{"compound": "MgCuW2O8", "space_group": "P2, no. 3", "method": "PBE", "average Cu-site bond length (6 nearest neighbors) [Å]": 2.117}